Relaxed structures from a DFT study of interstitial Cu at the P core of the 90° Shockley partial in InP (F-43m)

They can include metastable forms and reference structures, such as a clean host or a free molecule. Learned potentials proposed many of the starting structures, and made any amorphous part.

The host after the guest has left (288 In and 288 P atoms), relaxed in r2SCAN:
576
Lattice="20.4103 -20.5032 0.021 22.9027 20.5032 -0.0398 0 0 16.707" pbc="T T T"
P 11.412 -10.691 0.012
P 21.143 -7.271 0.002
P 28.312 -7.249 0.008
In 8.955 -6.398 0.012
In 23.553 -6.4 0
In 30.713 -6.405 0.023
P 30.789 -3.86 0.025
P 8.865 -3.835 0.018
P 23.69 -3.844 0.002
In 18.934 -3.003 -0.004
P 3.603 -0.439 0.038
P 22.064 2.981 -0.008
P 29.317 2.957 0.002
P 15.007 3.106 -0.006
In 17.387 3.906 0
In 24.489 3.854 -0.008
P 31.863 6.327 0.021
P 17.446 6.443 0.001
P 24.596 6.412 -0.008
In 34.284 7.221 -0.022
In 19.84 7.286 -0.008
In 27.019 7.26 -0.002
P 19.849 9.832 -0.01
P 27.053 9.823 -0.014
In 15.05 10.652 0.016
In 22.246 10.692 -0.018
In 29.474 10.666 -0.008
P 22.197 13.246 -0.03
P 29.446 13.234 -0.025
In 17.413 14.027 -0.021
In 24.598 14.1 -0.032
In 8.174 0.443 0.079
In 31.803 3.729 0.083
P 15.019 13.192 0.05
In 33.195 -3.094 0.233
In 14.545 0.598 0.202
P 33.909 -0.63 0.878
In 12.06 0.606 1.47
P 35.996 -0.632 1.715
P 12.764 -3.741 1.935
In 12.679 -6.328 2.027
P 29.953 -0.467 2.023
In 40.933 0.446 2.041
P 11.425 3.044 2.026
In 6.735 3.914 2.045
In 13.786 3.96 2.049
In 9.056 7.312 2.036
P 20.875 16.636 2.046
In 23.256 17.505 2.041
P 22.93 20.056 2.044
P 17.639 -17.513 2.074
In 20.042 -16.653 2.085
P 19.919 -14.098 2.086
P 27.081 -14.049 2.069
In 15.023 -13.289 2.086
In 22.319 -13.241 2.088
P 15.037 -10.703 2.086
P 22.292 -10.685 2.087
P 29.451 -10.66 2.079
In 31.864 -9.878 2.087
In 10.214 -9.786 2.104
In 17.464 -9.842 2.09
In 24.688 -9.813 2.09
P 31.856 -7.351 2.09
P 17.521 -7.272 2.096
P 24.728 -7.261 2.09
P 10.238 -7.194 2.096
In 19.949 -6.418 2.093
In 27.128 -6.401 2.088
P 20.093 -3.856 2.101
P 27.227 -3.851 2.082
P 5.238 -3.826 2.098
In 36.533 -3.136 2.066
In 22.521 -2.978 2.089
In 29.628 -3.011 2.095
In 7.653 -2.934 2.139
In 15.288 -2.946 2.058
P 15.904 -0.454 2.107
P 22.872 -0.432 2.092
In 4.79 0.436 2.134
In 18.277 0.419 2.101
In 25.3 0.455 2.057
P 4.386 2.977 2.067
P 18.507 2.973 2.083
P 25.673 2.998 2.09
In 35.528 3.707 2.052
In 28.135 3.832 2.092
In 20.903 3.85 2.086
P 35.498 6.31 2.055
P 21.006 6.405 2.081
P 28.225 6.401 2.09
P 13.842 6.487 2.081
In 30.666 7.223 2.108
In 16.253 7.273 2.086
In 23.409 7.276 2.081
P 16.254 9.811 2.094
P 23.441 9.834 2.074
P 30.704 9.811 2.081
In 18.649 10.662 2.082
In 25.85 10.693 2.073
P 18.608 13.207 2.075
P 25.821 13.254 2.061
In 20.992 14.084 2.063
In 28.234 14.114 2.065
In 34.243 -6.537 2.193
P 33.01 2.869 2.212
P 7.243 -0.391 2.268
P 34.188 -4.009 2.355
In 32.288 0.399 2.579
P 12.334 -0.438 3.84
In 37.124 0.423 3.915
P 39.618 -0.433 4.036
P 13.868 -7.201 4.149
In 11.643 -2.906 4.085
In 28.807 0.422 4.086
P 14.924 2.975 4.116
P 36.859 2.967 4.111
P 7.872 3.107 4.144
In 39.297 3.828 4.113
In 10.25 3.969 4.108
P 10.254 6.501 4.12
In 34.3 7.223 4.146
P 29.516 13.31 4.146
In 24.591 14.087 4.149
P 24.466 16.642 4.135
In 19.665 17.529 4.112
P 21.236 -17.522 4.179
In 23.625 -16.656 4.185
P 16.279 -14.112 4.17
P 23.51 -14.105 4.18
In 18.697 -13.257 4.173
In 25.896 -13.237 4.177
P 11.421 -10.688 4.184
P 18.681 -10.694 4.175
P 25.858 -10.691 4.178
In 28.251 -9.852 4.172
In 13.836 -9.791 4.166
In 21.094 -9.836 4.176
P 21.145 -7.277 4.178
P 28.253 -7.318 4.178
In 30.669 -6.581 4.182
In 16.318 -6.386 4.181
In 23.552 -6.404 4.177
In 9.035 -6.258 4.183
P 30.635 -4.065 4.164
P 37.732 -3.904 4.165
P 16.433 -3.817 4.192
P 23.684 -3.849 4.178
P 9.077 -3.645 4.191
In 3.959 -2.999 4.179
In 18.903 -2.986 4.188
In 26.093 -2.979 4.17
P 3.587 -0.45 4.19
P 19.326 -0.448 4.243
P 26.408 -0.431 4.169
In 1.177 0.434 4.165
In 14.72 0.407 4.173
In 21.752 0.436 4.209
P 22.064 2.984 4.181
P 29.334 2.95 4.196
In 17.317 3.833 4.156
In 24.484 3.863 4.174
P 31.869 6.347 4.219
P 17.413 6.384 4.169
P 24.603 6.424 4.171
In 19.812 7.247 4.168
In 12.653 7.311 4.164
In 27.024 7.286 4.169
P 12.647 9.84 4.172
P 19.838 9.798 4.165
P 27.077 9.854 4.16
In 15.064 10.614 4.193
In 22.234 10.673 4.163
In 29.5 10.726 4.157
P 15.05 13.143 4.228
P 22.192 13.228 4.152
In 17.414 14.048 4.163
In 31.838 3.76 4.293
In 32.933 -3.131 4.42
In 8.358 0.595 4.382
P 32.231 -0.646 5.051
In 10.865 0.624 5.598
P 30.189 -0.624 5.978
P 36.184 -0.495 6.046
In 29.595 -3.116 6.242
In 36.532 -3.043 6.232
In 40.837 0.424 6.153
P 11.426 3.06 6.166
In 35.643 3.836 6.241
In 13.804 3.896 6.187
P 13.834 6.437 6.238
P 35.557 6.401 6.231
In 9.061 7.305 6.219
P 18.614 13.193 6.239
P 25.815 13.238 6.237
In 20.989 14.094 6.233
In 28.227 14.093 6.231
P 20.861 16.65 6.204
In 23.243 17.517 6.217
P 22.878 20.067 6.189
P 17.606 -17.524 6.252
In 20.019 -16.669 6.265
P 19.905 -14.109 6.267
P 27.085 -14.056 6.279
In 22.308 -13.252 6.269
In 15.074 -13.238 6.262
P 15.058 -10.666 6.253
P 22.282 -10.694 6.269
P 29.453 -10.661 6.263
In 31.86 -9.859 6.287
In 10.216 -9.779 6.267
In 17.484 -9.827 6.264
In 24.679 -9.824 6.265
P 17.536 -7.263 6.259
P 24.716 -7.273 6.269
P 31.854 -7.327 6.295
P 10.236 -7.188 6.268
In 34.256 -6.538 6.324
In 19.963 -6.414 6.269
In 27.119 -6.435 6.271
In 12.677 -6.33 6.259
P 5.223 -3.853 6.257
P 20.109 -3.856 6.268
P 27.195 -3.885 6.27
P 12.745 -3.738 6.265
In 15.247 -2.954 6.303
In 22.539 -2.982 6.276
In 7.628 -2.944 6.254
P 7.049 -0.443 6.336
P 22.917 -0.439 6.291
In 4.668 0.433 6.31
In 18.124 0.429 6.317
In 25.332 0.459 6.284
P 4.388 2.984 6.262
P 18.466 2.971 6.26
P 25.667 3.004 6.267
In 20.882 3.84 6.265
In 6.749 3.904 6.254
In 28.112 3.854 6.251
P 20.993 6.397 6.262
P 28.22 6.418 6.259
In 16.24 7.246 6.255
In 23.401 7.266 6.259
In 30.65 7.271 6.274
P 16.256 9.783 6.275
P 23.436 9.824 6.253
P 30.697 9.845 6.251
In 18.648 10.647 6.251
In 25.848 10.678 6.25
P 34.22 -4.004 6.395
P 15.647 -0.405 6.396
P 33.221 2.939 6.369
In 33.88 0.452 6.649
P 10.712 -0.422 8.021
In 37.398 0.424 8.092
In 29.118 0.436 8.246
In 10.284 3.945 8.247
In 28.276 -9.801 8.35
P 13.899 -7.241 8.33
P 37.734 -3.939 8.296
In 3.976 -2.99 8.349
In 11.301 -2.937 8.266
P 39.778 -0.451 8.289
P 26.628 -0.428 8.286
P 36.875 2.946 8.317
P 7.947 2.994 8.319
P 29.376 2.983 8.307
P 14.943 3.134 8.333
In 39.295 3.833 8.323
In 17.365 3.893 8.348
P 31.871 6.383 8.35
P 10.256 6.476 8.304
In 12.657 7.285 8.325
In 19.825 7.278 8.348
In 34.3 7.251 8.316
P 12.649 9.817 8.347
P 19.84 9.826 8.349
P 27.056 9.821 8.343
In 22.238 10.69 8.338
P 22.192 13.244 8.327
P 29.453 13.243 8.329
In 17.415 14.023 8.322
In 24.593 14.098 8.323
P 24.475 16.654 8.305
In 19.669 17.498 8.303
P 21.218 -17.526 8.362
In 23.607 -16.656 8.364
P 16.282 -14.105 8.356
P 23.509 -14.1 8.361
In 18.698 -13.251 8.359
In 25.888 -13.197 8.353
P 11.418 -10.667 8.359
P 18.681 -10.686 8.358
P 25.876 -10.652 8.356
In 13.848 -9.82 8.35
In 21.095 -9.829 8.359
P 21.151 -7.268 8.361
P 28.308 -7.255 8.361
In 8.963 -6.381 8.359
In 16.343 -6.417 8.355
In 23.562 -6.397 8.364
In 30.712 -6.423 8.378
P 16.485 -3.854 8.355
P 30.776 -3.868 8.365
P 8.878 -3.812 8.358
P 23.713 -3.838 8.365
In 18.939 -3.002 8.366
In 26.131 -2.96 8.371
P 19.326 -0.459 8.373
P 3.556 -0.448 8.408
In 1.114 0.423 8.357
In 8.267 0.438 8.372
In 21.757 0.432 8.373
P 22.056 2.981 8.356
In 31.85 3.809 8.387
In 24.484 3.856 8.36
P 17.425 6.431 8.355
P 24.594 6.413 8.352
In 27.021 7.256 8.358
In 15.06 10.614 8.36
In 29.476 10.673 8.351
P 15.037 13.146 8.385
In 33.195 -3.136 8.539
In 14.625 0.631 8.497
P 33.919 -0.671 8.982
P 35.955 -0.684 9.879
In 11.917 0.662 9.952
P 12.738 -3.741 10.304
P 17.605 -17.562 10.44
P 19.903 -14.116 10.447
P 27.089 -14.056 10.429
In 22.304 -13.247 10.447
P 15.042 -10.707 10.444
P 22.292 -10.689 10.445
P 29.45 -10.656 10.437
In 24.69 -9.811 10.449
P 24.743 -7.258 10.449
P 10.232 -7.197 10.447
In 12.671 -6.336 10.39
P 5.237 -3.826 10.449
In 36.553 -3.165 10.4
In 15.257 -2.984 10.417
P 22.965 -0.433 10.439
P 30.032 -0.449 10.429
In 25.441 0.432 10.413
P 4.407 2.978 10.424
P 18.474 2.978 10.441
P 25.705 2.986 10.43
P 11.422 3.112 10.363
In 35.505 3.747 10.39
In 28.171 3.798 10.447
In 6.759 3.905 10.377
In 20.887 3.851 10.443
In 13.797 3.989 10.43
P 35.497 6.338 10.393
P 20.994 6.405 10.438
P 28.241 6.375 10.434
P 13.84 6.506 10.438
In 9.06 7.314 10.387
In 16.255 7.279 10.448
In 23.401 7.275 10.438
P 23.436 9.833 10.429
P 30.705 9.804 10.437
In 18.643 10.673 10.438
In 25.848 10.69 10.428
P 18.595 13.218 10.431
P 25.819 13.253 10.415
In 20.98 14.092 10.416
In 28.232 14.111 10.418
P 20.857 16.637 10.398
In 23.237 17.507 10.391
P 22.862 20.048 10.392
In 20.001 -16.676 10.453
In 15.029 -13.295 10.451
In 31.854 -9.856 10.451
In 10.213 -9.791 10.459
In 17.467 -9.845 10.45
P 17.529 -7.272 10.455
P 31.843 -7.324 10.465
In 34.257 -6.59 10.517
In 19.959 -6.418 10.453
In 27.144 -6.389 10.452
P 20.117 -3.855 10.459
P 27.275 -3.837 10.456
In 22.552 -2.974 10.455
In 29.688 -2.996 10.479
In 7.655 -2.949 10.479
P 15.768 -0.455 10.496
In 4.791 0.434 10.463
In 18.2 0.432 10.46
In 40.817 0.371 10.491
P 32.999 2.939 10.496
In 30.677 7.215 10.471
P 16.251 9.814 10.46
P 34.23 -4.082 10.616
P 7.278 -0.393 10.561
In 32.387 0.449 10.7
P 12.213 -0.431 12.28
In 36.022 0.352 12.268
P 39.455 -0.45 12.441
P 21.235 -17.532 12.528
In 23.621 -16.651 12.53
P 16.231 -14.214 12.525
P 23.515 -14.098 12.531
In 18.647 -13.309 12.529
In 25.902 -13.22 12.528
P 11.42 -10.696 12.538
P 18.667 -10.733 12.529
P 25.883 -10.668 12.532
In 21.08 -9.854 12.532
In 13.835 -9.799 12.522
In 28.276 -9.8 12.529
P 21.153 -7.29 12.533
P 28.309 -7.256 12.538
P 13.867 -7.206 12.505
In 16.317 -6.389 12.535
In 23.562 -6.403 12.536
In 9.026 -6.289 12.541
P 37.744 -3.877 12.527
P 16.43 -3.816 12.543
P 23.724 -3.848 12.535
P 9.052 -3.674 12.543
In 3.951 -3.001 12.528
In 11.597 -2.95 12.457
In 18.904 -2.987 12.533
P 3.58 -0.453 12.516
P 26.545 -0.431 12.535
In 1.149 0.415 12.5
In 21.755 0.429 12.522
P 36.689 2.862 12.464
P 14.907 2.992 12.493
P 22.07 2.979 12.519
P 7.909 3.13 12.506
In 39.188 3.68 12.473
In 17.316 3.842 12.532
In 24.501 3.847 12.518
In 10.286 3.994 12.483
P 17.405 6.393 12.535
P 24.609 6.411 12.516
P 10.261 6.517 12.48
In 34.3 7.213 12.506
In 12.66 7.328 12.529
In 19.807 7.254 12.527
In 27.034 7.266 12.514
P 19.832 9.805 12.52
P 27.077 9.838 12.509
P 12.648 9.856 12.528
In 22.229 10.678 12.517
In 29.5 10.707 12.517
P 22.184 13.232 12.504
P 29.506 13.294 12.502
In 17.401 14.083 12.518
In 24.583 14.089 12.5
P 24.457 16.643 12.485
In 19.688 17.604 12.474
In 30.71 -6.413 12.553
P 30.776 -3.875 12.579
In 26.141 -2.965 12.555
P 19.301 -0.443 12.57
In 14.65 0.443 12.599
P 29.353 2.944 12.559
P 31.879 6.32 12.574
In 15.064 10.636 12.559
P 15.04 13.165 12.596
In 33.157 -2.999 12.661
P 33.511 -0.481 12.714
In 29.019 0.378 12.66
In 8.265 0.625 12.688
In 31.844 3.719 12.655
In 10.948 0.639 14.19
In 40.808 0.36 14.43
P 22.885 20.063 14.55
P 17.581 -17.569 14.601
In 19.986 -16.687 14.603
P 19.896 -14.124 14.615
P 27.091 -14.049 14.626
In 15.052 -13.273 14.604
In 22.298 -13.254 14.616
P 15.05 -10.694 14.601
P 22.288 -10.694 14.62
P 29.46 -10.647 14.616
In 10.215 -9.796 14.626
In 17.474 -9.843 14.61
In 24.685 -9.81 14.614
In 31.861 -9.824 14.635
P 17.533 -7.277 14.607
P 24.741 -7.258 14.623
P 31.857 -7.292 14.644
P 10.234 -7.202 14.627
In 19.959 -6.421 14.613
In 27.145 -6.387 14.626
In 12.673 -6.335 14.615
P 5.221 -3.851 14.608
P 20.107 -3.863 14.608
P 27.285 -3.844 14.639
P 12.742 -3.736 14.621
In 7.635 -2.972 14.618
In 22.537 -2.985 14.612
In 36.56 -3.02 14.623
P 36.277 -0.492 14.635
P 22.914 -0.443 14.603
In 4.672 0.442 14.618
In 25.339 0.444 14.595
P 4.396 2.991 14.6
P 18.477 2.969 14.614
P 25.68 2.994 14.613
P 11.425 3.096 14.559
In 20.892 3.837 14.607
In 28.132 3.849 14.622
In 35.567 3.796 14.604
In 6.754 3.913 14.63
In 13.842 3.897 14.607
P 13.834 6.439 14.599
P 20.999 6.396 14.61
P 28.223 6.413 14.614
P 35.533 6.371 14.599
In 30.664 7.237 14.639
In 9.066 7.318 14.583
In 16.239 7.261 14.626
In 23.408 7.263 14.604
P 16.25 9.801 14.642
P 23.437 9.823 14.601
P 30.701 9.819 14.609
In 18.644 10.661 14.607
In 25.849 10.676 14.597
P 18.602 13.205 14.593
P 25.812 13.238 14.585
In 20.981 14.098 14.589
In 28.224 14.091 14.586
P 20.855 16.645 14.563
In 23.236 17.517 14.572
In 34.248 -6.47 14.689
In 15.25 -2.936 14.654
In 29.664 -2.884 14.651
P 30.343 -0.456 14.655
P 7.08 -0.449 14.669
In 18.102 0.428 14.663
P 34.222 -3.936 14.767
P 15.63 -0.39 14.773
P 33.157 2.874 14.77
In 33.801 0.364 15.105
P 10.537 -0.477 16.448
In 11.286 -2.96 16.623
In 28.942 0.398 16.552
In 37.467 0.442 16.593
P 21.22 -17.528 16.693
In 23.606 -16.656 16.707
P 16.281 -14.1 16.704
P 23.511 -14.098 16.704
In 18.698 -13.251 16.706
In 25.888 -13.19 16.702
P 18.679 -10.687 16.706
P 25.878 -10.646 16.704
In 13.84 -9.834 16.695
In 21.092 -9.83 16.707
In 28.278 -9.794 16.703
P 13.898 -7.254 16.677
In 16.338 -6.42 16.699
P 16.484 -3.86 16.696
P 37.734 -3.94 16.692
In 3.981 -2.988 16.706
In 26.1 -2.957 16.695
P 19.345 -0.466 16.69
P 39.838 -0.453 16.658
P 26.477 -0.421 16.694
In 1.154 0.424 16.684
In 21.756 0.434 16.683
P 7.933 3.003 16.691
P 36.876 2.954 16.681
In 39.294 3.842 16.658
In 10.28 3.941 16.674
P 10.255 6.475 16.662
In 12.658 7.286 16.687
P 12.651 9.819 16.685
P 24.481 16.656 16.657
In 19.671 17.495 16.666
